tau-boride Hf2Co21B6
functional: r²SCAN+DMFT at 600 K with a fixed double counting
relative change in resistivity for a tenfold reduction in the assumed scattering rate: 35 %
DMFT power factor in the paramagnetic state at 600 K: 0.0 μW/(cm K²)
paramagnetic DMFT electronic thermal conductivity at 600 K: 16.7 W m-1 K-1

Fe3Co5 [Cmmm, orthorhombic]
functional: r²SCAN+DMFT at 600 K with a fixed double counting
relative change in resistivity for a tenfold reduction in the assumed scattering rate: 10 %
DMFT power factor in the paramagnetic state at 600 K: 0.0 μW/(cm K²)
paramagnetic DMFT electronic thermal conductivity at 600 K: 20.5 W m-1 K-1